## Ca2Sb2O7 (Fd-3m), Ge substituting for Sb, 1 in 8
DFT-HSE06 results
theoretical largest energy gap near the Fermi level: 1.635 eV
theoretical HOMO-LUMO energy gap ΔEHL: 0.000 eV
M_tot per cell: 1 μB
largest single-site spin moment (m_max): 0.245 μB
observed: undoped Ca2Sb2O7 (weberite, Imma): band gap = 3.9 eV

## tetragonal TiNi3Zn2 (P4/mmm), (110) facet, 7.7 Å thick film
GAM results
theoretical bandgap: 0.00 eV

## rhombohedral AgCrTe2 (R-3m), (10-10) facet, 5.7 Å thick film
DFT-r2SCAN results
near-Fermi-level density of states (DOS, window half-width ≈ 0.2 eV): 0.380 states/eV per atom
spin polarization near EF: 40.69 %
largest single-site spin moment (m_max): 3.864 μB

## hexagonal ScTi3In3 (P6_3/m)
r2SCAN+SOC results
near-Fermi-level density of states (DOS, window half-width ≈ 0.4 eV): 0.932 states/eV per atom

## monoclinic La6RhP2S3 (C2/m), V_La^{0} center (next to 2 P, 1 Rh and 3 S), 36-atom supercell
r2SCAN+SOC results
near-Fermi-level density of states (DOS, window half-width ≈ 0.4 eV): 0.436 states/eV per atom

## trigonal La3Te2S (P-3m1), La_i^{0} center, vs. pure elements, 24 atoms/cell
vdW-DF-C09 results
remark: doubtful: it includes the strain energy of another functional's geometry
energy of formation: 3.61 eV

## monoclinic In7P4As2Sb (Cm), N_P center (site 3 of 4), substitution level 1/12
DFT-r2SCAN results
length of lattice vector a: 7.347 Å
unit-cell parameter b: 4.243 Å
c lattice constant: 24.52 Å
mean distance between the dopant and its 4 nearest neighbours: 2.266 Å
volume change per atom: -2.305 %

## tetragonal Fe13Co2Ir (P4/mmm)
PET-OMat-S (machine-learned potential) results
elastic Debye temperature θD: 452.0 K

## low-pressure magnesium boron nitride, Se_B center, 25% Se doping
DFT (LDA) results
remark: doubtful
M_tot per cell: 0.040 μB
largest single-site spin moment (m_max): 0.009 μB

## tetragonal YRh2Zn2 (P4/mbm), (100) facet, 18.0 Å thick film
DFT-r2SCAN results
WF: 4.36 eV

## tetragonal V2Pd3 (I4/mmm), Ni_Pd center (next to 4 Pd and 8 V), substitution level 1/15
DFT-r2SCAN results
near-Fermi-level density of states (DOS, window half-width ≈ 0.4 eV): 0.933 states/eV per atom

## trigonal Sr3Al3SiGeNbO14 (P3)
SevenNet-0 (machine-learned potential) results
B0: 92 GPa